Calculated properties

Dilute-limit Pt incorporation in scandium zirconium nitride (ScZr5N6) (C2/m) was studied in r2SCAN, where its Pt solution enthalpy equals 2.09 eV, its platinum solution energy E_sol at saturation equals 2.95 eV and its ΔV per Pt atom equals 17.3 Å3.
Dilute-limit Pt incorporation in FeIr2 intermetallic (Immm) was studied in r2SCAN, where its Pt solution enthalpy equals -0.30 eV, its platinum solution energy E_sol at saturation equals 0.01 eV and its ΔV per Pt atom equals 3.6 Å3.
Dilute-limit Pt incorporation in zirconium titanium carbide (Zr2TiC3) (P-3m1) was studied in r2SCAN, where its Pt solution enthalpy equals 0.85 eV, its platinum solution energy E_sol at saturation equals 2.19 eV and its ΔV per Pt atom equals 15.2 Å3.
Within r2SCAN, dilute-limit Pt incorporation in tungsten carbide (W2C) (P-31m) is found to have a Pt solution enthalpy of 1.30 eV, a platinum solution energy E_sol at saturation of 1.82 eV and a ΔV per Pt atom of 1.9 Å3.
A dilute Pt solute in Zr5TiN6 (C2/m) was studied in r2SCAN, where its Pt solution enthalpy equals 2.43 eV, its platinum solution energy E_sol at saturation equals 2.96 eV and its ΔV per Pt atom equals 6.1 Å3.
Within r2SCAN, dilute-limit Pt incorporation in beta-BW (Cmcm) is found to have a Pt solution enthalpy of 1.52 eV, a platinum solution energy E_sol at saturation of 1.87 eV and a ΔV per Pt atom of 1.2 Å3.